Computed values

[DFT (LDA)] a bilayer of α-In2Se3 (fourfold side down) on α-In2Se3 (fourfold side up) in AcBbA BcCaB stacking, sites lettered from the bottom, anions in capitals (remark: not checked against measurements; a layer's own planes slip at some shifts, so it may keep its form only by symmetry): VBM energy with the top-side vacuum level set to zero = -6.479 eV, conduction band edge Ec relative to the vacuum level on the upper side = -6.006 eV
[HSE06 on r2SCAN+rVV10 geometries] single HfSe₂ sheet on a polar monolayer In₂S₃ substrate of the α-In₂Se₃ structure type, 1×1-on-1×1 interface, polar layer strained to the common lattice, its dipole oriented away from the HfSe₂ adjoining its hexacoordinate side (remark: not checked against measurements): valence band maximum at the Γ point with respect to the top-surface vacuum level = -6.104 eV, layer 1 contribution to the VBM (layers counted from the bottom) = 0.00 %, layer 2 contribution to the VBM (layers counted from the bottom) = 100 %, conduction band minimum at Γ relative to the top vacuum level = -5.354 eV, layer 1 contribution to the CBM (layers counted from the bottom) = 97 %, layer 2 contribution to the CBM (layers counted from the bottom) = 3 %
[HSE06 on r2SCAN+rVV10 geometries] 3L WS₂ (AbA/BcB/AbA), atomic planes listed from the bottom, A/B/C for anions and a/b/c for cations (remark: not checked against measurements): valence band maximum at the Γ point with respect to the top-surface vacuum level = -5.574 eV, layer 1 contribution to the VBM (layers counted from the bottom) = 20 %, layer 2 contribution to the VBM (layers counted from the bottom) = 60 %, layer 3 contribution to the VBM (layers counted from the bottom) = 20 %, E_CBM(K) − E_vac (top side) = -3.804 eV, layer 1 contribution to the CBM (layers counted from the bottom) = 50 %
[DFT (LDA)] a 4-layer stack of InSe in AbbA BccB AbbA BaaB stacking, sites lettered from the bottom, anions in capitals (remark: not checked against measurements): VBM energy with the top-side vacuum level set to zero = -5.553 eV, conduction band edge Ec relative to the vacuum level on the upper side = -4.871 eV